Simulation summary

bare Si(111), with adatoms and rest atoms (2×2) | PBEsol ΔSCF on r2SCAN+rVV10 geometries (remark: the real surface's full reconstruction is left out) | vacuum-referenced Si 2p3/2 XPS binding energy of the interior component at a depth of roughly 4 Å (calibrated to a single measured peak): 104.23 eV